Computed values

[harmonic transition-state theory on r²SCAN+rVV10//rev-vdW-DF2] reaction Rh(cod)(Cp)* → Rh(cod)* + (Cp)* on Rh(111) precovered with 7.6 O per nm², 1.57 nm² cell, cod: 1,5-cyclooctadiene (remark: the same calculation in rev-vdW-DF2 missed its lab check on clean surfaces' barriers; the layer has a lower arrangement that the search missed; the energy of spin polarization is rev-vdW-DF2's; the search may have missed a lower arrangement of the layer; the path may rise further; any barrier to entering the layer is left out; only an estimate, as no saddle converged; the slab's lower magnetic state isn't used; may be too fast, as any rise to the separated fragments isn't counted): common logarithm of the reaction probability per surface collision from the gas phase at 300 °C, layer blocking not included = -0.3
[harmonic transition-state theory on r²SCAN+rVV10//rev-vdW-DF2] decomposition of SiH3N(CH3)2* to N(CH3)2* + SiH3* on C54-structured TiSi2(111) with Si termination and a precoverage of 8.8 Br/nm², 1.36 nm² cell (remark: the same calculation in rev-vdW-DF2 missed its lab check on clean surfaces' barriers; the layer has a lower arrangement that the search missed; the surface itself rearranges; the layer rearranges into a higher form than its reference, and a lower one may exist; the search may have missed a lower arrangement of the layer; may include a further rebuilding of the surface; the layer is metastable; only an estimate, as no saddle converged; may be too fast, as any rise to the separated fragments isn't counted): common logarithm of the reaction probability per surface collision from the gas phase at 300 °C, layer blocking not included = -21.5
[harmonic transition-state theory on r²SCAN+rVV10//rev-vdW-DF2] reaction Si2Cl6* → 2 SiCl3* on Ni-terminated δ-Ni2Si(100) (axes b < a < c) precovered with 3.8 Cl per nm², 1.05 nm² cell (remark: the same calculation in rev-vdW-DF2 missed its lab check on clean surfaces' barriers; the barrier may be too high, as the path starts above the reactants' lowest state; the surface itself rearranges; the layer rearranges into a higher form than its reference, and a lower one may exist; any barrier to entering the layer is left out; only an estimate, as no saddle converged; may be too fast, as any rise to the separated fragments isn't counted): common logarithm of the reaction probability per surface collision from the gas phase at 300 °C, layer blocking not included = 0.0
[harmonic transition-state theory on RPBE//rev-vdW-DF2] reaction Ru(PhEt)(chd)* → Ru(PhEt)* + chd* on Ru(10-15) precovered with 5.9 O per nm², 1.69 nm² cell, PhEt: ethylbenzene, chd: 1,3-cyclohexadiene (remark: the barrier may be far too high, as the path may not begin at the reactant's lowest pose; the layer rearranges into a higher form than its reference, and a lower one may exist; the search may have missed a lower arrangement of the layer; only an estimate, as no saddle converged; may be too fast, as any rise to the separated fragments isn't counted): common logarithm of the reaction probability per surface collision from the gas phase at 300 °C, layer blocking not included = -8.5
[harmonic transition-state theory on rev-vdW-DF2] HCOOH* dissociation to CHOH* and O* on the PhEt-covered Mo(321) surface (1.2 PhEt/nm²), 1.67 nm² cell, PhEt: ethylbenzene (remark: this method missed its lab check on clean surfaces' barriers; any barrier to entering the layer is left out): common logarithm of the reaction probability per surface collision from the gas phase at 300 °C, layer blocking not included = 0.0
[harmonic transition-state theory on RPBE//rev-vdW-DF2] bond-breaking step Ir(CH2CHCH2)(CO)3* → Ir(CH2CHCH)(CO)3* + H* on hydrogen-precovered iridium (211), 5.5 H nm⁻², 1.82 nm² cell (remark: may be too fast, as any rise to the separated fragments isn't counted): common logarithm of the reaction probability per surface collision from the gas phase at 300 °C, layer blocking not included = -2.6
[harmonic transition-state theory on rev-vdW-DF2] reaction AlH(CH3)2* → Al(CH3)2* + H* on Al-terminated γ-TiAl(110) precovered with 8.8 Cl per nm², 1.37 nm² cell (remark: this method missed its lab check on clean surfaces' barriers; the layer has a lower arrangement that the search missed; the surface itself rearranges; counts from the reactant's rearranged layer; the top may be too high, as its layer is in a higher form than the reactant's; the search may have missed a lower arrangement of the layer; may include a further rebuilding of the surface; the layer is metastable; any barrier to entering the layer is left out): common logarithm of the reaction probability per surface collision from the gas phase at 300 °C, layer blocking not included = 0.0
[harmonic transition-state theory on rev-vdW-DF2] Co(CH2CHCH2)(CO)3* → Co(CH2CHCH2)(CO)2* + CO* on CoSi2(111) with Si termination and a N(CH3)2 precoverage of 2.7 per nm², 1.49 nm² cell (remark: this method missed its lab check on clean surfaces' barriers; the path may rise further; any barrier to entering the layer is left out; only an estimate, as no saddle converged; may be too fast, as any rise to the separated fragments isn't counted): common logarithm of the reaction probability per surface collision from the gas phase at 300 °C, layer blocking not included = -3.5
[harmonic transition-state theory on RPBE//rev-vdW-DF2] reaction Sc(Me-amd)3* → Sc(Me-amd)2* + Me-amd* on Al/Sc-terminated Al3Sc(111) precovered with 2.0 Me-amd per nm², 2.03 nm² cell, Me-amd: N,N'-dimethylacetamidinate (remark: the layer rearranges into a higher form than its reference, and a lower one may exist; any barrier to entering the layer is left out; may be too fast, as any rise to the separated fragments isn't counted): common logarithm of the reaction probability per surface collision from the gas phase at 300 °C, layer blocking not included = -43.0
[harmonic transition-state theory on RPBE//rev-vdW-DF2] reaction CoCp2* → Co(Cp)* + (Cp)* on Co/Si-terminated CoSi(100) precovered with 20.5 Co per nm², 1.56 nm² cell (remark: may include the slab's own magnetism; the path may rise further; only an estimate, as no saddle converged; may be too fast, as any rise to the separated fragments isn't counted): reactive sticking coefficient at 300 °C (log10) = -16.8